Computed values

- ordered Sn<sub>0.875</sub>Ge<sub>0.125</sub>AsSe (#3): HSE06+D3(BJ) (remark: doubtful: it includes the strain energy of another functional's geometry) mixing enthalpy with respect to Pnna GeAsSe and Pnna SnAsSe 3.110 meV atom⁻¹